Ba$_2$Ge$_2$As$_3$P [C2, No. 5]
functional: CAM-B3LYP
remark: doubtful: it includes the strain energy of another functional's geometry
E$_{mix}$ (ref. BaGeP$_2$ and BaGeAs$_2$, both I-42d): 1.254 meV/atom

Sc$_2$IrCrO$_8$ [Cmmm, No. 65], neutral iridium on the scandium site, 24-atom cell, μ$_i$ = μ$_i$(pure element)
functional: mBEEF
remark: doubtful: it includes the strain energy of another functional's geometry
formation energy E$_f$: 6.33 eV